## CH3NCH2 surface species on an Al3Ti(110) slab with aluminum termination
rev-vdW-DF2 results
remark: this method missed its lab check
adsorption energy (negative values indicate binding): -1.36 eV
E_f [CH4(g)/NH3(g)/H2(g) reference]: 1.74 eV

## monoclinic Hf0.5Zr0.5O2 (P21/c) alloyed with Ge at 18.8% of the metal sites, stress-free, one quasi-random Hf13Zr13Ge6O64 cell
PBEsol results
mean static relative permittivity at constant strain: 19.2
lowest principal clamped static permittivity ε^S: 16.5
middle principal static relative permittivity at fixed strain: 19.6
largest principal static ε_r at constant strain: 21.5

## a-In–Ga–Zn–O with cation ratio In:Ga:Zn = 10:1:1, In atom (bonded to 5 O at 2.07 to 2.21 Å), defect-free, quenched sample 1
LAK on r²SCAN geometries results
remark: such values missed their lab check, which had only other elements; a learned potential made the glass; the sign means little, as η is near 1
QCC C_Q for In-115: 195 MHz

## reaction VO2Cl(g) + e⁻ → VO2⁻(g) + Cl(g)
ωB97M-V//ωB97X-D3(BJ) results
remark: not checked against measurements; unsure, as CCSD(T) disagrees
thermochemical threshold at 0 K: 2.18 eV

## cubic LuPb3 (#221), r2SCAN structure
HSE06 + Boltzmann transport with a constant mean free path results
remark: the same calculation in r2SCAN missed its lab check
apparent carrier conc. n_Hall at 295 K (from magnitude of avg. R_H): 2.50 ×10²² cm⁻³
Hall mobility at 295 K normalized to a 1 nm mean free path: 2.55 cm² V⁻¹ s⁻¹

## overall reaction TiBr4(g) + (7/6) Al(CH3)3(g) = TiAl(s) + (1/6) AlBr3(g) + (7/2) CH3Br(g)
RPBE//rev-vdW-DF2 results
remark: this method missed its lab check, putting depositions too far uphill
reaction energy from total electronic energies: 3.95 eV
Gibbs free energy of reaction at 200 °C and 1 bar partial pressure of each gas: 3.39 eV
Gibbs free energy of reaction at 300 °C and 1 bar partial pressure of each gas: 3.26 eV
Gibbs free energy of reaction at 400 °C and 1 bar partial pressure of each gas: 3.15 eV

## amorphous SiO2 surface with an OH density of 4.1 nm⁻², reaction O-H* + TiCl4 → O-TiCl3* + HCl at a full inhibitor layer of bis(dimethylamino)dimethylsilane (bound by SiMe2(NMe2)2 + H* → SiC4H12N* + C2H7N; 2.1 per nm²), less one molecule per cell,, 1.45 nm² cell
HSE06-D3(BJ)//r²SCAN+rVV10 results
remark: not checked against measurements; one patch of a glass that a learned potential made; the reference layer relaxed to a lower form; the slab has a lower form
reaction energy with the products still adsorbed, referenced to the separated reactants: -0.17 eV
ΔE_rxn (separated reactants → separated products): 0.05 eV

## anatase TiO2, Hf_Ti center
HSE06 results
remark: this charge state isn't settled
shortest Hf–O bond length, q = +2: 1.97 Å
Δr(Hf) from the lattice site, q = +2: 0.07 Å
shortest Hf–O bond length, q = 0: 2.02 Å
Δr(Hf) from the lattice site, q = 0: 0.00 Å

## self-trapped holes (a peroxide at charge +2) in amorphous In-Ga oxide (In:Ga = 3:1), mean over sites at the top of the valence band, Fermi level at the conduction band minimum, against the perfect film
HSE06 results
remark: a learned potential made the glass; not checked against measurements, and a related check on crystals missed
formation energy at charge +2: 2.32 eV

## gaseous WF5(NH2)⁺, doublet, cation of: amidopentafluorotungsten
ωB97X-D3(BJ) results
charge on the W atom from Hirshfeld population analysis (HPA): 1.09 e
least positive fluorine partial atomic charge (Hirshfeld): -0.11 e
highest net charge on an individual fluorine atom from Hirshfeld population analysis: -0.06 e
sum of Hirshfeld atomic charges in the amido ligand: 0.40 e
Hirshfeld spin density on W: 0.02
minimum Hirshfeld atomic spin population ρ_s(F): -0.01

## hydroxylated monoclinic ZrO2 (-111) surface with a bridging OH density of 4.5 nm⁻², reaction O-H* + Hf(NMe2)4 → O-Hf(NMe2)3* + HNMe2 (Hf(NMe2)4 = tetrakis(dimethylamido)hafnium) at a full inhibitor layer of butanethiol (bound by BuSH + OH* → C4H9S* + H2O; 3.0 per nm²), less one molecule per cell,, 1.33 nm² cell
optB88-vdW//r²SCAN+rVV10 results
remark: not checked against measurements
reaction energy with the products still adsorbed, referenced to the separated reactants: -1.27 eV

## aqueous cleavage of the Zn-O bond of Zn(OH)(H2O)2-OZn(OH)(H2O)2 (a cluster model of an oxide of In, Ga, Zn or Sn, such as IGZO or ITO) by water (helped by NH3), 3 further explicit waters, etchant at 1 mol/L, hydrolysis
ωB97M-V/C-PCM//B3LYP-D4 results
remark: this method missed its lab check; the metal has fewer neighbors than in many solids, so may react far more easily than its film; the metal may hold too few waters; ωB97M-V's barriers on metals are below measured ones; forms with a further bridge, which can be much lower, were left out
Gibbs free energy barrier at 25 °C (largest rise from the reactants or any preceding minimum, including off-path minima): 68.6 kJ/mol
log10 of the Eyring rate constant per bond (s⁻¹) at 25 °C and 1 M etchant: 0.8

## electron-impact dissociative attachment of RuO3 gas forming RuO2 and O⁻
CCSD(T)//ωB97X-D3(BJ) results
remark: not checked against measurements; some of this molecule's thresholds have a large triples correction
thermochemical threshold at 0 K: 3.19 eV

## bare (0001) surface of α-Al2O3, ordered monolayer of the thiol C11H24S (R-SH → RS* + H*, R = undecyl, H* on a surface anion)
BEEF-vdW on rev-vdW-DF2 geometries results
remark: this kind of calculation missed its lab check
coverage Γ of lowest E per molecule (tested at 2.56, 3.41 and 5.11): 3.41 molecules/nm²

## half-monolayer (2×1) phase of O in triply coordinated sites on Mo(110), F atom (bonded to 3 Mo of the surface; one of 2 alike) of reacted F2 (split into 2 × F (on Mo)), coverage 0.89 per nm²
r²SCAN ΔSCF on r²SCAN+rVV10 geometries results
remark: its lab check passed, but had no case like this; other products may be lower
BE(F 1s) relative to the Fermi edge with single-line experimental calibration: 684.38 eV

## monoclinic InGaZnO4 (#10), Li_Zn–V_O center, with its cations ordered, on the O site with 3 In + 1 Zn neighbours at a mean 2.12 Å, net spin 0 μB at charge +1 and 1 μB at charge 0, in a metastable form at charge +1
HSE06 + one-dimensional multiphonon theory results
remark: one charge is never the lowest (negative U); from an extrapolated curve; other routes probably dominate; near or past the s-wave limit, so it only shows fast capture; such values missed their lab check badly, and real capture can be far faster
direct MPE electron capture cross section at 300 K (initial charge +1): 9.4e-15 cm²
direct MPE electron capture cross section at 150 K (initial charge +1): 4.9e-16 cm²
direct MPE electron capture cross section at 450 K (initial charge +1): 2.8e-14 cm²
direct multiphonon rate coefficient for electron capture at T = 300 K into the defect with initial charge q = +1: 2.2e-07 cm³/s
thermal activation energy of σ_n near 300 K, electron capture at q = +1: 0.09 eV

## reaction MoF5Cl(g) + e⁻ → MoF5⁻(g) + Cl(g)
r²SCAN-D4//ωB97X-D3(BJ) results
remark: not checked against measurements
thermochemical threshold at 0 K: -0.36 eV

## HfF4(C2H4)⁻(g) → HfF3(C2H4)⁻(g) + F(g)
ωB97M-V//ωB97X-D3(BJ) results
remark: not checked against measurements
ΔE_diss(0 K): 5.39 eV

## OH/4H-SiC(0001) (1 OH on every top-layer Si), Hf atom (bonded to 4 I, and to 3 O of the surface) of intact adsorbed HfI4, coverage 1.02 per nm²
PBEsol ΔSCF on r²SCAN+rVV10 geometries results
remark: not checked against measurements; an idealized termination; less sure for a transition metal in a compound
E_B(Hf 4f7/2) − E_B(Hf 4f7/2 of Hf bonded to 4 I in gas-phase HfI4): -1.63 eV

## hexagonal Ru (#194), Cl_i center, most stable site, Cl taken from Cl2 gas
RPBE on rescaled r²SCAN geometries results
remark: not checked against measurements; the small cell strains the interstitial, raising its energy
dissolution energy neglecting zero-point vibrations: 6.87 eV
dissolution energy with r2SCAN zero-point correction: 6.94 eV

## amorphous GaZnO_x (Ga/Zn = 1/5), Zn atom (bonded to 4 O; 3.56 Å from the defect) at an O vacancy holding one H (charge +1; as H on metal; the missing O was bonded to 4 Zn; nearest metals Zn at 1.7 Å, Zn at 2.1 Å, Zn at 2.7 Å, Zn at 2.7 Å and Ga at 3.2 Å)
r²SCAN results
remark: not checked against measurements; a learned potential made the glass; without the cell's charged background, about 0.2 eV higher per unit of positive charge; with the core hole its sign may differ
initial-state ΔBE(Zn 1s) vs. the Zn mean in the defect-free film: 0.24 eV
Zn 1s BE shift (initial state only, same atom, defective minus pristine): 0.06 eV

## Σ37 (743)[-111] symmetric tilt grain boundary in CsCl-type RhAl
PBEsol results
remark: not checked against measurements; the work of separation may be too high; may not be converged; may depend on the cell's size
work of separation per unit area: 3.54 J m-2

## amorphous Ta2O5 surface with an OH density of 4.7 nm⁻², reaction [C6H5N]H* + MoO2Cl2 → [C6H5N]MoOCl2(OH)* at a full inhibitor layer of aniline (bound by aniline + OH* → C6H6N* + H2O; 3.9 per nm²), 1.27 nm² cell, gas at 10 Pa
transition-state theory on r²SCAN+rVV10 results
remark: not checked against measurements; one patch of a glass that a learned potential made; the slab has a lower form; with estimated vibrations
activation energy of the reaction from the adsorbed state, from the local Arrhenius slope at 400 °C: 1.19 eV
lg(A/s⁻¹) for the forward reaction of the adsorbed reactant, T = 400 °C: 10.8
lg(k/s⁻¹) for the reaction starting from the adsorbed state, 400 °C: 1.9
log10 of the backward rate constant (s⁻¹) at 400 °C: 10.0
log₁₀ of the forward reaction rate per surface site (s⁻¹) at 400 °C, back reaction ignored: -7.4

## amorphous InZnO_x (In/Zn = 1/3), O atom (bonded to 2 In and 1 Zn; 3.09 Å from the defect) at an O vacancy holding one H (charge -1; as H on metal; the missing O was bonded to 4 Zn; nearest metals Zn at 1.3 Å, Zn at 1.7 Å, Zn at 1.7 Å, Zn at 2.8 Å and In at 3.3 Å)
r²SCAN results
remark: not checked against measurements; a learned potential made the glass; it may ionize in a larger cell; metals trap two of the electrons, and in HSE06 such forms are almost never as stable as charge +1; includes a lasting rearrangement of the glass; without the cell's charged background, about 0.2 eV higher per unit of positive charge; with the core hole its sign may differ
initial-state ΔBE(O 1s) vs. the O mean in the defect-free film: -0.19 eV
O 1s BE shift (initial state only, same atom, defective minus pristine): 0.11 eV